Within RPBE//rev-vdW-DF2, SiHI2 on nickel-terminated δ-Ni2Si(100) (axes b < a < c) with a pre-existing CH2CHCH2 coverage of 2.9 per nm² (cell cross-section 1.05 nm^2) (remark: the same calculation in rev-vdW-DF2 missed its lab check on clean surfaces; the layer rearranges into a higher form than its reference, and a lower one may exist) is found to have an energy of formation from HI(g), SiH4(g) and H2(g) of -1.01 eV. Within r2SCAN on r2SCAN+rVV10 geometries, the reaction S-S + HCl → S-Cl + H-S of one molecule with one S-S bond in non-crystalline GeS2 (at one 2.06 Å bond picked for a low product, with the attacked S bonded to 1 S and 1 Ge, and the leaving S to 1 S and 1 Ge at an angle of 114° to the bond) (remark: barely checked against measurements; a learned potential made the glass; probably about 0.2 eV too low, to judge by coupled cluster on molecules) is found to have a transition-state energy relative to the gas-phase molecule and pristine glass of 1.85 eV and an E_act with respect to the molecule's most favorable state next to the bond of 2.09 eV. Within r2SCAN+rVV10//rev-vdW-DF2, SiI3OCH(CH2N(CH3)2)(CH3) adsorbate on the Ni/Si-terminated NiSi (010) facet (Miller indices for b < a < c) (remark: the same calculation in rev-vdW-DF2 missed its lab check on binding energies; the surface itself rearranges) is found to have an adsorption free energy in the harmonic approximation at 200 °C and 10 Pa of -0.43 eV, an adsorption free energy in the harmonic approximation at 300 °C and 10 Pa of -0.11 eV and an adsorption free energy in the harmonic approximation at 400 °C and 10 Pa of 0.21 eV. Within DD-r2SCAN, Ni on Hf's site in HfSiO4 (space group I41/amd) (in its lowest form at each charge) (remark: the supercell may bias an open shell's anisotropy; not checked against measurements) is found to have a minimum principal component of the elastic dipole tensor for q = 0 (positive = expansive) of -5.2 eV, a second-largest principal component of the elastic dipole tensor for charge state 0 (positive if the defect expands the lattice) of 3.7 eV and a largest principal value of the elastic dipole tensor in charge state 0 (positive for lattice expansion) of 11.3 eV. A Ni atom occupying a Zr lattice site (Ni_Zr) in monoclinic zirconia (net magnetization 2 μB (q = +2), 1 μB (q = +1), metastable geometry for q = +1) was studied in DFT (r2SCAN) (remark: the same atoms are lower as another defect; one charge would lose its carrier to a band; the host also self-traps holes; from an extrapolated curve; such barriers missed their lab check, and real ones can be far lower), where its height of the crossing point above the initial-state minimum in the configuration coordinate diagram, hole capture at q = +1 equals 0.25 eV and its Eb (Marcus), hole capture, q = +1 equals 0.25 eV. a free-standing (001) film of 6 cation layers cut from tetragonal (P42/nmc) Hf0.5Zr0.5O2 (indexed on a 3.6 × 3.6 × 5.2 Å cell, Hf and Zr in alternate planes, with 2 × (O replaced by 2 F) on each face per 26 Å² cell) was studied in PBEsol on r2SCAN+rVV10 geometries (remark: not checked against measurements; the bare film is only metastable; it may have no barrier to the lower form; only metastable), where its E(products) − E(reactants) per O replaced by 2 F when the clean slab reacts with HF and liberates H2O equals -1.746 eV. An In atom (bonded to 6 O; 3.52 Å from the defect) at interstitial H (charge +1; as a hydroxyl; nearest metals Zn at 2.4 Å, Zn at 2.5 Å, In at 2.6 Å, Ga at 2.6 Å and Ga at 2.8 Å) in a-InGaZnO (In:Ga:Zn = 4:1:1) was studied in DFT (r2SCAN) (remark: such values missed their lab check, which had only other elements; a learned potential made the glass), where its ¹¹⁵In nuclear quadrupole coupling constant (C_Q) equals -101 MHz and its ηQ equals 0.27. Within DD-PBE0 on HSE06 geometries, Cr on Ti's site in anatase TiO2 (space group I41/amd) (charge +2, spin 1, about Cs symmetry, nucleus: Ti with 6 O at 1.86 to 2.02 Å, 3.0 Å from the atom with the most spin, mean of 2 alike) (remark: not checked against measurements; a lower, rearranged state exists; the ground state is unsure) is found to have an e²qQ/h of ⁴⁷Ti of 12.1 MHz. Within DFT (PBEsol), perovskite BaZrO3 with 2 Sc substituting for Zr and 1 O vacancy per 8 formula units (putative ground state (lowest found), stress-free, Amm2) (remark: not checked against measurements; its symmetry isn't settled) is found to have a lowest non-acoustic phonon frequency at the gamma point (39-atom cell, LO-TO splitting omitted) of 27 cm⁻¹ and a maximum optical phonon frequency at Γ (39-atom cell, LO–TO splitting neglected) of 788 cm⁻¹. Within ωB97X-D3(BJ), the gas-phase silylation RuF5 + SiHCl3 → Ru(SiCl3)F4 + HF (remark: a species has a lower, rearranged form) is found to have a Ru-Si distance (new bond, first product) of 2.44 Å, a Mayer bond order of the first product's new ruthenium–silicon bond of 0.81 and a partial atomic charge (Hirshfeld) on Ru in product 1 of 0.74 e. Within HISS, substitutional Pd (Pd_C) in diamond (carbon) (spin magnetic moments of 2 and 3 μB in charge states 0 and -1, respectively) (remark: the spin is unsure; this method missed its lab check) is found to have a (0/-) level relative to the valence band maximum of 3.79 eV and a (0/-) level's depth below the conduction band minimum of 2.23 eV. An O atom (bonded to 4 In; 2.62 Å from the defect) at an O vacancy (charge +2; the missing O was bonded to 2 In and 2 Zn; nearest metals In at 2.4 Å, In at 2.4 Å, Zn at 2.5 Å, Zn at 2.5 Å and Zn at 2.8 Å) in In-Zn-O in the amorphous phase (In:Zn at. ratio 1:2) was studied in LAK on r2SCAN geometries (remark: such values missed their lab check; a learned potential made the glass; includes a lasting rearrangement of the glass), where its ¹⁷O NMR quadrupolar coupling parameter C_Q equals 2.23 MHz. An O vacancy (charge 0; 2.9 Å into the amorphous SiO2 from the interface; nearest its centre are O at 2.6 Å, O at 2.6 Å and O at 2.7 Å) in a stack of amorphous InGaZnO4 with an amorphous SiO2 overlayer (model #2) was studied in PBEsol on HSE06 geometries (remark: atoms' shifts narrowly missed their lab check; one small model of the interface; includes a wider rearrangement of the stack; atoms move off their sites; the carrier is trapped on other atoms nearby), where its initial-state ΔBE(Si 2p) due to the defect (single atom, lower ΔBE of 2 site types 3.6 Å from defect center) equals 0.00 eV, its initial-state Si 2p BE shift due to the defect for the atom with the higher of 2 distinct values 3.6 Å from its center equals 0.19 eV, its change in O 1s binding energy on introducing the defect (initial-state model, single-atom value, 3rd highest among 3 kinds of site 3.6 Å from the defect centre) equals -1.09 eV, its defect-induced chemical shift of the oxygen 1s binding energy (initial state, one atom, 2nd highest value among 3 environments at 3.6 Å from the defect centre) equals -0.02 eV and its initial-state ΔBE(O 1s) due to the defect (single atom, highest ΔBE of 3 site types 3.6 Å from defect center) equals 0.05 eV. A gain peak (mostly the O-H stretch of hydrogen-bonded OH bonded to Ga) in the infrared difference spectrum (after less before, reacting groups only, field normal to the surface, 20 cm-1 line width) of the step O-SnMe3* + H2O → O-SnMe2(OH)* + CH4 (earlier: SnMe4 binds at O-H and loses Me as CH4) on amorphous InGaZnO4 surface with 6.9 OH groups per nm² (supercell cross-section 1.2 nm²) was studied in r2SCAN+rVV10 (remark: not checked against measurements; one small patch, and a learned potential made the glass; the product may have lower forms), where its per-cell gain in infrared absorption intensity, given as that of one equally tall line equals 45 km/mol. A Be atom occupying a Si lattice site next to a Sc atom occupying a Si lattice site (Be_Si–Sc_Si) in 4H-silicon carbide (4H polytype, charge 0, spin 1/2, on the quasi-cubic site of Si and the quasi-cubic site of Si, about C1 symmetry, nucleus: Sc with 5 C at 2.12 to 2.91 Å, part of the defect, 3.79 Å from the atom with the most spin) was studied in hybrid DFT (HSE06) (remark: transition-metal guests' couplings missed their lab check), where its ⁴⁵Sc hyperfine tensor eigenvalue closest to zero equals 6.62 MHz, its intermediate-magnitude principal value of the ⁴⁵Sc hyperfine tensor equals 7.60 MHz, its principal ⁴⁵Sc hyperfine coupling constant (largest in magnitude) equals 39.3 MHz and its core contribution to the ⁴⁵Sc Fermi contact term equals -2.89 MHz. the reaction RhO(cod)* → Rh(cod)* + O* on Rh(100) (cod: 1,5-cyclooctadiene) was studied in r2SCAN+rVV10//rev-vdW-DF2 (remark: the same calculation in rev-vdW-DF2 missed its lab check; the saddle has no imaginary mode on a rigid slab), where its Ea from the adsorbed reactant equals 0.17 eV. An F atom (bonded to C) of intact adsorbed CF on H/Ru(0001) (1 ML, fcc hollow) (adsorbed at a surface density of 0.99 × 10¹⁴ per cm²) was studied in r2SCAN ΔSCF on r2SCAN+rVV10 geometries (remark: not checked against measurements; at best metastable, as a reacted form is lower; a bond of the surface opens), where its BE(F 1s) + Φ(adsorbate-free surface) − BE(F 1s, F bonded to H in HF gas) equals -3.38 eV, its F 1s BE shift, initial-state part (adsorbate-free surface WF added, reference: F bonded to H in gas-phase HF) equals 1.62 eV and its F 1s BE shift due to final-state effects, referenced to F bound to H in HF vapor (WF of the adsorbate-free surface added to the BE) equals -5.00 eV. The W vacancy (V_W) in 2H-tungsten disulfide (space group P6_3/mmc) (spin magnetic moments of 0 and 1 μB in charge states 0 and -1, respectively) was studied in HISS (remark: such values missed their lab check), where its relaxation energy in charge state 0, from the equilibrium geometry of charge state -1 equals 0.09 eV, its mean number of phonons emitted (Huang–Rhys factor) on relaxing in charge state 0 from the charge -1 geometry equals 5.0, its effective harmonic phonon energy of the q = 0 potential energy curve in the 0/-1 configuration coordinate diagram equals 18 meV, its relaxation energy in charge state -1, from the equilibrium geometry of charge state 0 equals 0.08 eV, its mean number of phonons emitted (Huang–Rhys factor) on relaxing in charge state -1 from the charge 0 geometry equals 4.6 and its effective harmonic phonon energy of the q = -1 potential energy curve in the 0/-1 configuration coordinate diagram equals 18 meV. Within PBEsol on HSE06 geometries, Sr on Al's site in wurtzite AlN (space group P63mc) (charge +2, spin 3/2, about Cs symmetry, nucleus: Al with 4 N at 1.85 to 1.92 Å, 1.92 Å from the atom with the most spin, mean of 2 alike) (remark: the ground state is unsure) is found to have a ²⁷Al quadrupolar coupling constant of 6.00 MHz and a Voronoi spin population of the atom of -0.001 electrons. Within r2SCAN+rVV10 + transition-state theory with a kT/h prefactor, a native O atom near the a-Al2O3/SnO(001) interface (1.5 Å into the amorphous Al2O3 from interface 2, total charge +1, reaction: O-H → H on another O, sought towards the channel's middle) (remark: one path at one site in one model; not checked against measurements) is found to have a log10(k_forward [s⁻¹]), ZPE included, at 125 °C of -5.1, a log10(k_forward [s⁻¹]), ZPE included, at 400 °C of 2.5, a log10 kr (s⁻¹, ZPE-corrected, T = 125 °C) of -7.2 and a log10 kr (s⁻¹, ZPE-corrected, T = 400 °C) of 1.3. Within PBEsol on HSE06 geometries, a N atom occupying an O lattice site next to the Mg vacancy (N_O–V_Mg) in MgO (magnesium oxide) (space group Fm-3m) (charge -1, spin 1, about C2v symmetry, nucleus: O with 5 Mg at 1.99 to 2.06 Å, 3.05 Å from the atom with the most spin, mean of 4 alike) is found to have a ¹⁷O Fermi contact term of -2.00 MHz, a uniaxial hyperfine constant b of the oxygen-17 nucleus (A∥ = a + 2b) of -3.68 MHz, a ¹⁷O quadrupole coupling constant of 0.99 MHz and a Voronoi spin population of the atom of 0.044 electrons. a single Pd atom adsorbed on Os(0001) was studied in r2SCAN+rVV10, where its nearest-neighbor Os distance at the saddle point of the minimum-barrier hop equals 2.53 Å, its adatom height at the transition state of the easiest hop, relative to the clean surface's outermost atom equals 2.10 Å, its atoms-in-molecules (AIM) charge at the saddle point of the minimum-barrier hop equals -0.08 e and its unsigned Hirshfeld spin moment of the adatom in the transition state for the easiest hop equals 0.00 μB. the aq. reaction producing HCl + SiCl(OSiH3)3 from Cl2 + SiH(OSiH3)3 (1 M in pure H2O, no dissociation, no explicit solvent waters) was studied in PBE0-D3(BJ)/SMD//B3LYP-D4 (remark: checked against only a few measurements), where its reaction free energy at 25 °C equals -284.6 kJ mol⁻¹. An O atom (bonded to 2 Ga and 2 Zn; 3.44 Å from the defect) at an O vacancy (charge +2; the missing O was bonded to 1 Ga and 3 Zn; nearest metals Ga at 2.1 Å, Zn at 2.7 Å, Zn at 2.8 Å, Zn at 2.9 Å and Ga at 3.2 Å) in amorphous Ga-Zn oxide (Ga:Zn = 1:1) was studied in DFT (r2SCAN) (remark: not checked against measurements; a learned potential made the glass; includes a lasting rearrangement of the glass; without the cell's charged background, about 0.2 eV higher per unit of positive charge; with the core hole its sign may differ), where its initial-state O 1s core-level shift (CLS) from the mean O binding energy in the defect-free film equals 0.59 eV and its ΔEB(O 1s, initial state) with respect to the same site in the defect-free cell equals 0.13 eV.